First-principles data

DFT-r2SCAN gives monoclinic Ca2ZnWO6 in C2/m a field gradient Vzz (Ca) of -2.75 ×10²¹ V/m², a field gradient's asymmetry (Ca) of 0.47, a quadrupole coupling size (Ca) of 2.71 MHz, a highest NQR line (Ca) of 0.568 MHz, a field gradient Vzz (Zn) of 1.86 ×10²¹ V/m² and a field gradient's asymmetry (Zn) of 0.72.
DFT-r2SCAN predicts that orthorhombic LaRhH4 in Immm has a field gradient Vzz (La) of 7.13 ×10²¹ V/m², a field gradient's asymmetry (La) of 0.76, a quadrupole coupling size (La) of 35.5 MHz, a highest NQR line (La) of 7.14 MHz, a field gradient Vzz (Rh) of 25.8 ×10²¹ V/m² and a field gradient's asymmetry (Rh) of 0.04.
DFT-r2SCAN gives orthorhombic Rh2Sb in Pnma a field gradient Vzz (Sb) of 10.5 ×10²¹ V/m², a field gradient's asymmetry (Sb) of 0.52, a quadrupole coupling size (Sb) of 138 MHz and a highest NQR line (Sb) of 39.5 MHz.
r²SCAN+U+rVV10 gives monoclinic KTlCo2Cl6 in C2/c a field gradient Vzz (K) of -0.69 ×10²¹ V/m², a field gradient's asymmetry (K) of 0.25, a quadrupole coupling size (K) of 1.00 MHz, a highest NQR line (K) of 0.505 MHz, a field gradient Vzz (Tl) of -7.16 ×10²¹ V/m² and a field gradient's asymmetry (Tl) of 0.98.
r²SCAN+rVV10 predicts that AcOAt in P4/nmm has a field gradient Vzz (Ac) of 25.7 ×10²¹ V/m², a field gradient's asymmetry (Ac) of 0.00, a field gradient Vzz (O) of 0.30 ×10²¹ V/m², a field gradient's asymmetry (O) of 0.00, a quadrupole coupling size (O) of 0.186 MHz and a highest NQR line (O) of 0.056 MHz.
r²SCAN+U gives monoclinic Ac3Cu2RuO9 in C2/m a field gradient Vzz (Cu) of 21.3 ×10²¹ V/m², a field gradient's asymmetry (Cu) of 0.05, a quadrupole coupling size (Cu) of 113 MHz, a highest NQR line (Cu) of 56.7 MHz, a field gradient Vzz (Ru) of 4.63 ×10²¹ V/m² and a field gradient's asymmetry (Ru) of 0.05.
r²SCAN+U predicts that KNiPO4·H2O in Pmn21 has a field gradient Vzz (K) of -1.39 ×10²¹ V/m², a field gradient's asymmetry (K) of 0.20, a quadrupole coupling size (K) of 2.03 MHz, a highest NQR line (K) of 1.02 MHz, a field gradient Vzz (Ni) of -1.22 ×10²¹ V/m² and a field gradient's asymmetry (Ni) of 0.09.
r²SCAN+rVV10 predicts that monoclinic Sb2AsSe in Cm has a field gradient Vzz (As) of -4.84 ×10²¹ V/m², a field gradient's asymmetry (As) of 0.54, a quadrupole coupling size (As) of 36.4 MHz, a highest NQR line (As) of 19.1 MHz, a field gradient Vzz (Se) of 9.68 ×10²¹ V/m² and a field gradient's asymmetry (Se) of 0.16.
DFT-r2SCAN predicts that hexagonal Mg3Ru3Ga2B in P-62m has a field gradient Vzz (Mg) of -0.59 ×10²¹ V/m², a field gradient's asymmetry (Mg) of 0.40, a quadrupole coupling size (Mg) of 2.82 MHz, a highest NQR line (Mg) of 0.821 MHz, a field gradient Vzz (Ru) of 1.41 ×10²¹ V/m² and a field gradient's asymmetry (Ru) of 0.04.
DFT-r2SCAN gives cubic CuCo4GaS8 in F-43m a field gradient Vzz (Cu) of 0.00 ×10²¹ V/m², a field gradient Vzz (Co) of -2.84 ×10²¹ V/m², a field gradient's asymmetry (Co) of 0.00, a quadrupole coupling size (Co) of 28.9 MHz, a highest NQR line (Co) of 6.18 MHz and a field gradient Vzz (Ga) of 0.00 ×10²¹ V/m².
DFT-r2SCAN predicts that monoclinic NbRu2P12 in C2/c has a field gradient Vzz (Nb) of -4.71 ×10²¹ V/m², a field gradient's asymmetry (Nb) of 0.38, a quadrupole coupling size (Nb) of 36.5 MHz, a highest NQR line (Nb) of 6.01 MHz, a field gradient Vzz (Ru) of 6.18 ×10²¹ V/m² and a field gradient's asymmetry (Ru) of 0.68.
DFT-r2SCAN predicts that hexagonal Mg3RhIr2Sn3 in P-62m has a field gradient Vzz (Mg) of -1.06 ×10²¹ V/m², a field gradient's asymmetry (Mg) of 0.24, a quadrupole coupling size (Mg) of 5.09 MHz, a highest NQR line (Mg) of 1.51 MHz, a field gradient Vzz (Rh) of 10.2 ×10²¹ V/m² and a field gradient's asymmetry (Rh) of 0.00.
r²SCAN+rVV10 gives trigonal LiTlReCl6 in P-31c a field gradient Vzz (Re) of 0.181 ×10²¹ V/m², a field gradient's asymmetry (Re) of 0.86, a quadrupole coupling size (Re) of 8.50 MHz, a highest NQR line (Re) of 2.30 MHz, a field gradient Vzz (Cl) of 14.8 ×10²¹ V/m² and a field gradient's asymmetry (Cl) of 0.23.
DFT-r2SCAN gives Ca2Pd3AgAs4 in P-4m2 a field gradient Vzz (Ca) of 0.62 ×10²¹ V/m², a field gradient's asymmetry (Ca) of 0.39, a quadrupole coupling size (Ca) of 0.615 MHz, a highest NQR line (Ca) of 0.130 MHz, a field gradient Vzz (Ag) of 0.38 ×10²¹ V/m² and a field gradient's asymmetry (Ag) of 0.00.
DFT-r2SCAN predicts that tetragonal MgHf2ZrN in P4/mmm has a field gradient Vzz (N) of 0.87 ×10²¹ V/m², a field gradient's asymmetry (N) of 0.00, a quadrupole coupling size (N) of 0.432 MHz and a highest NQR line (N) of 0.324 MHz.
DFT-r2SCAN gives tetragonal Fe4CoGa in P4/mmm a field gradient Vzz (Co) of -1.85 ×10²¹ V/m², a field gradient's asymmetry (Co) of 0.00, a quadrupole coupling size (Co) of 18.8 MHz, a highest NQR line (Co) of 4.02 MHz, a field gradient Vzz (Ga) of -1.89 ×10²¹ V/m² and a field gradient's asymmetry (Ga) of 0.00.
r²SCAN+U predicts that Ca2TaMoO6 in C2/m has a field gradient Vzz (Ca) of -2.86 ×10²¹ V/m², a field gradient's asymmetry (Ca) of 0.51, a quadrupole coupling size (Ca) of 2.82 MHz, a highest NQR line (Ca) of 0.589 MHz, a field gradient Vzz (Ta) of -4.15 ×10²¹ V/m² and a field gradient's asymmetry (Ta) of 0.14.
DFT-r2SCAN gives tetragonal Sc4AgZn3 in P4/mmm a field gradient Vzz (Ag) of -1.82 ×10²¹ V/m² and a field gradient's asymmetry (Ag) of 0.00.
DFT-r2SCAN predicts that hexagonal Sc3RhPtGa3Ge in P-6 has a field gradient Vzz (Sc) of -1.03 ×10²¹ V/m², a field gradient's asymmetry (Sc) of 0.63, a quadrupole coupling size (Sc) of 5.45 MHz, a highest NQR line (Sc) of 1.12 MHz, a field gradient Vzz (Rh) of 5.51 ×10²¹ V/m² and a field gradient's asymmetry (Rh) of 0.00.
DFT-r2SCAN gives Na5GaPb2 in P21/m a field gradient Vzz (Ga) of -13.9 ×10²¹ V/m², a field gradient's asymmetry (Ga) of 0.06, a quadrupole coupling size (Ga) of 57.6 MHz and a highest NQR line (Ga) of 28.8 MHz.
DFT-r2SCAN gives Y2FeRu3 in R-3m a field gradient Vzz (Y) of 0.26 ×10²¹ V/m², a field gradient's asymmetry (Y) of 0.00, a field gradient Vzz (Fe) of -3.05 ×10²¹ V/m², a field gradient's asymmetry (Fe) of 0.00, a field gradient Vzz (Ru) of 3.41 ×10²¹ V/m² and a field gradient's asymmetry (Ru) of 0.63.
DFT-r2SCAN predicts that ThPb3 in Pm-3m has a field gradient Vzz (Th) of 0.00 ×10²¹ V/m², a field gradient Vzz (Pb) of 48.7 ×10²¹ V/m² and a field gradient's asymmetry (Pb) of 0.00.
DFT-r2SCAN gives Bi6ZnP2O14F2 in C2/c a field gradient Vzz (F) of 16.2 ×10²¹ V/m² and a field gradient's asymmetry (F) of 0.06.
r²SCAN+rVV10 gives AgCuAl2Te4 in I-42m a field gradient Vzz (Ag) of -1.62 ×10²¹ V/m², a field gradient's asymmetry (Ag) of 0.00, a field gradient Vzz (Cu) of -1.48 ×10²¹ V/m², a field gradient's asymmetry (Cu) of 0.00, a quadrupole coupling size (Cu) of 7.88 MHz and a highest NQR line (Cu) of 3.94 MHz.
DFT-r2SCAN gives tetragonal yttrium oxyfluoride a field gradient Vzz (Y) of -3.03 ×10²¹ V/m², a field gradient's asymmetry (Y) of 0.00, a field gradient Vzz (O) of 0.66 ×10²¹ V/m², a field gradient's asymmetry (O) of 0.00, a quadrupole coupling size (O) of 0.411 MHz and a highest NQR line (O) of 0.123 MHz.
DFT-r2SCAN gives Ca2YPtO6 in P21/c a field gradient Vzz (Ca) of -2.56 ×10²¹ V/m², a field gradient's asymmetry (Ca) of 0.53, a quadrupole coupling size (Ca) of 2.53 MHz, a highest NQR line (Ca) of 0.525 MHz, a field gradient Vzz (Y) of 2.42 ×10²¹ V/m² and a field gradient's asymmetry (Y) of 0.90.
DFT-r2SCAN gives tetragonal TaPd6Au in P4/mmm a field gradient Vzz (Ta) of -4.05 ×10²¹ V/m², a field gradient's asymmetry (Ta) of 0.00, a quadrupole coupling size (Ta) of 310 MHz and a highest NQR line (Ta) of 66.5 MHz.
DFT-r2SCAN gives tetragonal BiAlO3 in I4/mcm a field gradient Vzz (Bi) of -19.3 ×10²¹ V/m², a field gradient's asymmetry (Bi) of 0.00, a quadrupole coupling size (Bi) of 197 MHz, a highest NQR line (Bi) of 32.8 MHz, a field gradient Vzz (Al) of 0.176 ×10²¹ V/m² and a field gradient's asymmetry (Al) of 0.00.
r²SCAN+U gives AgFeO3 in R-3 a field gradient Vzz (Ag) of -0.33 ×10²¹ V/m², a field gradient's asymmetry (Ag) of 0.00, a field gradient Vzz (Fe) of 1.20 ×10²¹ V/m², a field gradient's asymmetry (Fe) of 0.00, a field gradient Vzz (O) of -6.78 ×10²¹ V/m² and a field gradient's asymmetry (O) of 0.69.
DFT-r2SCAN gives orthorhombic Y4InAlO in Cmcm a field gradient Vzz (In) of -2.92 ×10²¹ V/m², a field gradient's asymmetry (In) of 0.24, a quadrupole coupling size (In) of 54.5 MHz, a highest NQR line (In) of 9.05 MHz, a field gradient Vzz (Al) of -0.74 ×10²¹ V/m² and a field gradient's asymmetry (Al) of 0.22.
DFT-r2SCAN predicts that monoclinic PrTaO4 (praseodymium orthotantalate) in P2_1/c has a field gradient Vzz (Ta) of 11.3 ×10²¹ V/m², a field gradient's asymmetry (Ta) of 0.67, a quadrupole coupling size (Ta) of 864 MHz and a highest NQR line (Ta) of 176 MHz.
DFT-r2SCAN predicts that Y2Cu2Ge3 in Cmcm has a field gradient Vzz (Cu) of -1.72 ×10²¹ V/m², a field gradient's asymmetry (Cu) of 0.60, a quadrupole coupling size (Cu) of 9.17 MHz and a highest NQR line (Cu) of 4.85 MHz.